DFT results

[AM05] VZn3 [Fm-3m]: electronic DOS in a window of about ±0.2 eV centered on the Fermi energy = 0.763 states/eV per atom, avg. Fermi velocity vF = 2.967 10⁵ m/s, spin polarisation of the electronic states near the Fermi level = 62.45 %
[r2SCAN meta-GGA] Ti2HfN2 [Immm], at 5 gigapascals: electronic DOS in a window of about ±0.2 eV centered on the Fermi energy = 0.388 states/eV per atom
[OFR2] InNi2Nb [P4/mmm]: electronic DOS in a window of about ±0.2 eV centered on the Fermi energy = 0.723 states/eV per atom, avg. Fermi velocity vF = 3.123 10⁵ m/s
[rSCAN] Au2AgZn [Fm-3m], at 16 GPa: electronic DOS in a window of about ±0.2 eV centered on the Fermi energy = 0.243 states/eV per atom, avg. Fermi velocity vF = 14.85 10⁵ m/s